First-principles data

Task: estimate the LAK on r²SCAN geometries result for crystalline GaAlAs2 (P-4m2) with 3.4×10²⁰ cm⁻³ of O impurities at 1.56% As-site occupancy (ordered alloy, periodic array of neutral dopants, at the undoped r2SCAN lattice, site symmetry mm2, no spin-orbit coupling) (remark: not checked against measurements; another form is close in energy, and other methods may prefer it).
Answer: Γ-valley energy relative to the conduction band minimum in the undoped host 0.144 eV, doping shift ΔE_Γ − ΔE_c of the CB valley at Γ relative to the band edge -0.024 eV, energy of the electron valley a fraction 0.94 from Γ toward M, referenced to the CBM, undoped host 0.248 eV and Δ(E_valley − E_CBM) on doping for the conduction valley at fraction 0.94 from Γ toward M -0.014 eV